crystal, symmetry, system, theory, result
inverse spinel dizinc stannate, #91, N interstitial (N_i), DFT (r2SCAN), Bader charge of the N atom (defect charge +3) 0.51 e; Bader charge of the N atom (defect charge +2) 0.22 e; Bader charge of the N atom (defect charge +1) -0.27 e; Bader charge of the N atom (defect charge 0) -0.50 e; Bader charge of the N atom (defect charge -1) -0.94 e
Al8SbAs7, #216, "N at the Sb position (N_Sb), an ordered alloy", DFT (r2SCAN), Bader charge of the N atom (defect charge 0) -2.47 e